First-principles data

At the r2SCAN level, AlPS2Se2 (space group P1) shows a hole effective mass (harmonic mean over directions) of 0.956 m_e.
According to r2SCAN, Ba3NiO4 (space group I4/mmm, tetragonal) (remark: doubtful) has a hole effective mass (harmonic mean over directions) of 2.954 m_e.